r²SCAN+rVV10 shifted to the HSE06 gap run on Cs2PbSn2S4 (space group C2/m) finished: RI (λ = 589 nm, ⊥ ab plane) = 2.65, refractive index at 589 nm for light polarized along a = 2.77, refractive index along the b axis at 589 nm = 3.88